DFT results

formula  space group  case  method  remark  result
BaAg5Zn2  Immm  -  PBEsol  -  average volume per atom 20.2 Å³/atom
Co1 Cu1 Sn2  P$\bar{6}$m2, #187  neutral tin on the copper site, 32-atom cell  PBEsol  -  N(E) within ~0.4 eV of E$_{F}$ 0.707 states/eV per atom
(110) Hf1 N4 Ti1 Zr2 surface  P4mm, #99  11.2 Å film  r2SCAN+SOC  doubtful: it includes the strain energy of another functional's geometry  surface energy γ 1.51 J/m²
Hf2 S5 Se1 Sn1  -  neutral vacancy on the hafnium sublattice (next to 6 S) in a sheet, 27-atom cell, from the pure elements  MS-B86bl  doubtful: it includes the strain energy of another functional's geometry  defect formation energy 6.76 eV
Ru5Ni2  R-3m  (0001) surface, 14.8 Å film  PET-MAD-S 1.6 (machine-learned potential)  -  surface energy γ 2.67 J/m²
(101) Ba1 P1 Sc1 surface  P4/nmm, #129  7.8 Å film  r2SCAN+SOC  -  work function 2.33 eV
Hf1 Mg1 Zn11  P$\bar{1}$, #2  aluminum incorporated on the zinc sublattice (next to 10 Zn), 1 in 22  optB88-vdW  doubtful: it includes the strain energy of another functional's geometry  ΔE$_{sub}$ 0.14 eV
(010) Nb1 O4 V1 surface  Pbcn, #60  5.7 Å film  r²SCAN  -  average nearest-neighbour interatomic distance 1.859 Å; film thickness measured between the outermost atomic centers 4.522 Å; min. internuclear distance 1.859 Å